According to r2SCAN+rVV10, ordered Mg$_{0.25}$Cd$_{0.75}$Se (space group P-43m) has a calculated density of 5.06 g/cm³, an energy above the convex hull of competing phases of 8 meV per atom and a cohesive energy of the solid of 2.98 eV atom⁻¹.
At the HSE level, Sn3Ir2Te3 (space group R-3) shows a calculated smallest valence-to-conduction band separation at the same k-point of 0.63 eV and a calculated electronic band gap E$_g$ with SOC included of 0.65 eV.